First-principles data

α-cristobalite SiO2(101) with OSiMe3 and OH coverages of 2.4 and 2.4 nm⁻², surface C atom (bonded to 3 H, and to C of the adsorbate; 1.1 Å below the adsorbate-free surface's top heavy atom) beside reacted acetylacetone (enol) (turned into C6H11O2 (with CH3 from the slab, on Si)), adsorbate coverage of 0.61 per nm² by HSE06 ΔSCF on r2SCAN+rVV10 geometries (remark: its lab check passed, but had no case like this; one of several forms of this termination; other products may be lower) => carbon 1s ionisation energy referred to the adsorbate-free surface's vacuum level after calibration against a single measured line 289.16 eV
clean monoclinic HfO2(-111) slab, C atom (bonded to 3 H and C; 1.8 Å above the adsorbate-free surface's top heavy atom) of intact adsorbed GaEt3, adsorbate coverage of 0.76 per nm² by r2SCAN ΔSCF on r2SCAN+rVV10 geometries (remark: its lab check passed, but had no case like this) => carbon 1s ionisation energy referred to the adsorbate-free surface's vacuum level after calibration against a single measured line 289.72 eV